Calculated properties

Crystal & Symmetry & System & Method & Result \\
\hline
Pt₂ScSi₂ & C2/m & - & DFT-PBEsol & longitudinal speed of sound in a polycrystal 5.055 km/s; transverse speed of sound in a polycrystal 2.528 km/s; elastic Debye temperature 333.0 K \\
CuNbHf & P4/nmm & - & PET-OMat-S (machine-learned potential) & volume 17.4 Å³/atom \\
ZnMgSe₂ & P4̄m2 & +1.5% shear, axes [100] and [001] & GW (G0W0@HSE06) & computed smallest direct gap 3.548 eV \\
Al₂GaBSb₄ & Pm & - & DFT-r2SCAN & hole mass (harmonic mean over directions) 0.138 m_e \\